Calculated properties

[r²SCAN] AgMgPdF6 (C2/c): magnetic moment = 0.0 Bohr magnetons per atom
[r2SCAN+U] Sr2La2CuMnO8 (Pmmm, no. 47): average atomic basin volume of strontium from Bader analysis = 15.5 Å3, average atomic basin volume of lanthanum from Bader analysis = 18.4 Å3, average atomic basin volume of copper from Bader analysis = 7.3 Å3, average atomic basin volume of manganese from Bader analysis = 7.2 Å3, average atomic basin volume of oxygen from Bader analysis = 12.9 Å3
[r²SCAN] La2ScPd2 (P4/mbm, no. 127): V/N = 25 Å³ per atom
[r²SCAN] Ba2In6Ga3 (P-62m): Ba 5p orbital occupancy per atom = 5.9, normalized first moment of the occupied Ba 5p projected density of states about EF = -14.22 eV, In 5s orbital occupancy per atom = 1.2, normalized first moment of the occupied In 5s projected density of states about EF = -5.63 eV, In 5p orbital occupancy per atom = 2.0, normalized first moment of the occupied In 5p projected density of states about EF = -3.33 eV
[r2SCAN with spin–orbit coupling] ordered Rb0.5K0.5Br (R-3m, no. 166): spin splitting ΔEVB = 0.00 meV, linear-in-k valence-band spin-splitting parameter = 0.00 eV Å, spin-splitting energy ΔE (CB) = 0.00 meV, conduction-band spin-splitting constant α = 0.00 eV Å
[r²SCAN] Na3MgHP2O8 (P-1, no. 2): first-order pressure coefficient of the electronic gap = 81.5 meV/GPa, calculated band gap volume deformation potential = -6.41 eV, calculated hydrostatic deformation potential of the lowest direct gap (dE/d ln V) = -6.41 eV, bulk modulus −V(∂P/∂V) = 78.6 GPa
[r2SCAN with spin–orbit coupling] KBeP (Pnma, no. 62): spin splitting ΔEVB = 0.00 meV, linear-in-k valence-band spin-splitting parameter = 0.00 eV Å, spin-splitting energy ΔE (CB) = 0.00 meV, conduction-band spin-splitting constant α = 0.00 eV Å
[r2SCAN+rVV10] Cu2ZnSnTeSe3 (Cm, no. 8): K/μ = 2.49, longitudinal wave velocity = 4.09 km/s, transverse sound velocity = 2.09 km/s, mean sound speed = 2.35 km/s, Debye temperature = 242 K, lower limit of lattice thermal conductivity = 0.55 W m⁻¹ K⁻¹
[r²SCAN] TlCuTcF6 (P312, no. 149): electron density-of-states effective mass = 10 m_0, effective density of states in the conduction band at room temperature = 8e+20 per cm³, splitting between the lowest CB and the next like-spin CB = 0.04 eV, energy separation to the opposite-spin conduction band minimum = 0.97 eV, effective hole mass for density of states calculations = 29 m_0, valence band effective density of states Nv at room temperature = 3.9e+21 per cm³
[r2SCAN+U] Rb4CaPu3O12 (Im-3m): distance between the nearest plutonium and oxygen atoms = 1.92 Å, distance between the nearest calcium and oxygen atoms = 2.38 Å, distance between the nearest rubidium and oxygen atoms = 3.05 Å
[r²SCAN] AgAu4ZnAl2 (R-3m, no. 166): average atomic basin volume of silver from Bader analysis = 15.5 Å3, average atomic basin volume of gold from Bader analysis = 22.1 Å3, average atomic basin volume of zinc from Bader analysis = 10.9 Å3, average atomic basin volume of aluminum from Bader analysis = 7.7 Å3
[r²SCAN] VCrB (Cmcm): maximum spin moment within an atomic sphere = 1.85 μ_B
[r2SCAN+rVV10] Rb3Sc3HfSe8 (R-3m, no. 166): electron eff. mass (ab plane) = 0.60 m_0, electron mass parallel to the c-axis = 1.3 m_0
[r2SCAN+rVV10] SrPtSb (P63/mmc, no. 194): V/N = 27 Å³ per atom
[r²SCAN] ordered ZnGeAs0.5P1.5 (C2, no. 5): modulus of elasticity in shear = 52.3 GPa, E = 129 GPa, Poisson's ratio ν = 0.23, calculated density = 4.49 g/cm³, bulk modulus −V(∂P/∂V) = 80.6 GPa, universal elastic anisotropy index = 0.47
[r²SCAN] Rb2LiAsO4 (Cmc21, no. 36): Rb 4p orbital occupancy per atom = 6.0, rubidium 4p band centre (filled states only, valence band top at zero) = -8.94 eV, As 4s orbital occupancy per atom = 0.5, arsenic 4s band centre (filled states only, valence band top at zero) = -7.24 eV, As 4p orbital occupancy per atom = 1.2, arsenic 4p band centre (filled states only, valence band top at zero) = -3.81 eV